Calculated properties

Compound & Symmetry & System & Functional & Surface energy referenced to the bulk and molecular H$_{2}$ [J m⁻²] \\
\hline
rhombohedral ordered Si$_{0.5}$Ge$_{0.5}$ & #166 & (10$\bar{1}$0) surface, 6.9 Å film, hydrogen-capped & DFT-PBE & 0.343 \\
4H-Ge & - & (0001) surface, 6.7 Å film, hydrogen-capped & PET-OMat-S (machine-learned potential) & 0.210 \\